Simulation summary

formula & symmetry & case & theory & remark & result \\
\hline
single Sc_Al defect 1.1 Å beneath the Al-terminated Al3Ti(110) surface & - & - & rev-vdW-DF2 & this method missed its lab check on pure metals & substitution energy of Sc for Al relative to bulk Sc and bulk Al 0.41 eV; segregation energy E_seg with respect to the same type of site at a depth of 4.0 Å (negative if this site is favoured) -0.10 eV \\
*Si2H6 + *Cl → *SiH3SiH2 + *HCl on tetragonal WSi2(112), Si-terminated, with 8.0 Cl/nm² preadsorbed & - & supercell area of 1.24 nm² & optB88-vdW//rev-vdW-DF2 & the same calculation in rev-vdW-DF2 missed its lab check on clean surfaces' barriers; the layer has a lower arrangement that the search missed; the barrier may be too high, as the path starts above the reactants' lowest state; the surface itself rearranges; the layer rearranges into a higher form than its reference, and a lower one may exist; may include a further rebuilding of the surface & transition-state destabilisation relative to the clean surface, both energies referenced to the gas (positive = less stable) 1.65 eV \\
Sn-doped 2H-MoS2 (P63/mmc) with 4.17% of Mo sites substituted (7.7×10²⁰ cm⁻³) & - & bulk layered crystal, periodic neutral dopants, undoped r2SCAN+rVV10 lattice, site symmetry mm2, no SOC & r²SCAN on r²SCAN+rVV10 geometries & not checked against measurements; another form is close in energy, and other methods may prefer it; its carriers are neither clearly free nor bound & total spin moment per impurity 1.95 μ_B; Sn local moment 0.03 μ_B; magnetic moment on the nearest neighbors of Sn 0.06 μ_B \\
Al solute atom at the [1-10]-axis Σ3 symmetric tilt CSL boundary on the (111) plane of bcc W & - & solute concentration at the boundary of 1 atom/0.70 nm² & DFT (r2SCAN) & only its sign was checked against measurements & solute-induced change in the work of separation per solute atom in the Rice-Wang model, lowest-energy site on either fracture surface (negative = embrittling) -0.99 eV; solute-induced change in work of separation, with the solute at its most stable site on either fracture surface -0.23 J m-2 \\
diffusion of the pair of substitutional Ag and a vacancy on Al sites along the Σ3 (112)[1-10] symmetric tilt grain boundary in CsCl-type IrAl & - & - & RPBE & not checked against measurements & Em along [1-10] 2.24 eV \\
amorphous Na2Si2O5 & - & reaction Na-O + H2 → Na-H + H-O of one molecule with one Na-O bond, at one 2.41 Å bond picked for a low transition state, with the attacked Na bonded to 4 O, and the leaving O to 1 Si and 4 Na at angles of 76°, 89°, 112° and 137° to the bond & rev-vdW-DF2 on r²SCAN+rVV10 geometries & barely checked against measurements; a learned potential made the glass; other bonds change too; probably about 0.2 eV too low, to judge by coupled cluster on molecules; the search is unsure in glasses with a metal & energy of the activated complex relative to the free gas and the bare glass 1.54 eV \\
initially bare monoclinic HfO2(-111), then modified (O replaced by 2 Cl: 0.8 per nm²) & - & recoil ejection of HfCl2 from the surface, kick along the outward normal to the group HfCl2 as a whole with ligands that it shared with its neighbours, which has 5 Hf-O and 3 Cl-Hf bonds to the surface and whose Hf lies 1.77 Å below the highest atom, 1.31 nm² cell at 0 K, one trajectory after a recoil of 17.1 eV, the departing fragment being the kicked atoms with any ligands that hung on them, less any that have broken away & r²SCAN molecular dynamics & may be off, as the trajectory didn't conserve energy well & Δz of the departing fragment at 167.02 fs 3.50 Å; Δz of the departing fragment at 238.08 fs 4.02 Å; Δz of the departing fragment at 337.06 fs 4.50 Å; Δz of the departing fragment at 457.06 fs 5.01 Å \\
amorphous In-Ga oxide (In:Ga = 1:5) & - & O atom (bonded to 1 In and 3 Ga; to 1 In and 2 Ga without the defect; 3.89 Å from the defect) at an O vacancy (charge +2; the missing O was bonded to 3 Ga; nearest metals Ga at 2.1 Å, Ga at 2.3 Å, Ga at 2.7 Å, Ga at 2.7 Å and Ga at 3.8 Å) & DFT (r2SCAN) & such values missed their lab check; a learned potential made the glass & ¹⁷O quadrupolar coupling constant C_Q -1.85 MHz; EFG asymmetry parameter η 0.56 \\
amorphous Ga2O3 & - & O atom (of a hydroxyl; neighbours Ga at 1.83 Å (which has 4 O), Ga at 1.94 Å (4 O); H at 1.006 Å; 1.01 Å from the defect) at interstitial H (charge +1; as a hydroxyl; nearest metals Ga at 2.3 Å, Ga at 2.4 Å, Ga at 2.4 Å, Ga at 2.5 Å and Ga at 2.9 Å) & LAK with a full core hole on r²SCAN geometries & such values missed their lab check; a learned potential made the glass & O K-edge XAS onset shift vs. the same atom in the defect-free structure 2.37 eV; defect-induced shift of the same atom's O K-edge absorption centroid 1.32 eV \\
SiH3Cl(ads) on bare monoclinic-phase ZrO2(-111) & - & intact molecule, surface coverage 0.75 nm^-2 & RPBE-D3//r²SCAN+rVV10 & not checked against measurements; at best metastable, as a reacted form is lower in r2SCAN+rVV10 & adsorption energy (negative if bound) -0.65 eV \\
gaseous BF2Cl & - & name: chlorodifluoroborane & binary-encounter-Bethe (BEB) theory on Hartree-Fock orbitals with an ωB97M-V threshold & this method missed its lab check & maximum total electron-impact ionization cross section 5.94 Å² \\
amorphous SiOCN with 11% H (modelled as Si40O40N18C10H14) & - & reaction Si-O + CH3OH → Si-OCH3 + H-O of one molecule with one Si-O bond, at the bond with the lowest transition state found & r²SCAN+rVV10 & barely checked against measurements; the glass is a bond-switching model; probably about 0.2 eV too low, to judge by coupled cluster on molecules & transition-state energy above the molecule's lowest state beside the bond 0.81 eV \\
MgZnSe2 & P-4m2 & interstitial Pd, an ordered alloy & hybrid DFT (HSE06) & a lower state may be missing; less sure for a partly filled d or f shell; a charge may not be stable; the host's gap may be too narrow; this method missed its lab check & charge-state transition level (+2/+1) referenced to the VBM 0.12 eV; charge-state transition level (+2/+1) under the CBM 2.82 eV \\
Al4Sb3As & P-43m & Te on As's site, an ordered alloy & DD-RSH-CAM & a further charge may be stable; this method missed its lab check & upper limit of the stable charge-state range 1 e; lowest value of q among the stable charge states 0.00 e \\
ZrO2:La (Pca2₁, 6.25% cation-site substitution, 1.56% of O sites vacant for charge balance) & - & (111) film, -2% biaxial strain, one Zr30La2O63 SQS, lowest-barrier unconstrained switching path found, 32 f.u. & r²SCAN+rVV10 & - & transition-state volume per cation 34.21 Å³; calculated energy band gap (at the transition state) 3.8 eV \\
gallium zinc oxide (amorphous, 2 Ga per 1 Zn) & - & Zn atom (with a share of the trapped electrons; neighbours O at 1.99, 2.03 and 2.10 Å; nearest metal Ga at 2.46 Å; 1.85 Å from the defect) at an O vacancy with one H 2.2 Å away (charge -1; as H on metal; the missing O was bonded to 2 Ga and 1 Zn; the metals nearest to the vacant site are Ga at 1.2 Å, Zn at 1.9 Å, Ga at 2.4 Å, Ga at 2.7 Å and Zn at 3.1 Å) & DFT (r2SCAN) & such values missed their lab check; a learned potential made the glass; metals trap two of the electrons & QCC C_Q for Zn-67 19.7 MHz; EFG asymmetry parameter η 0.20 \\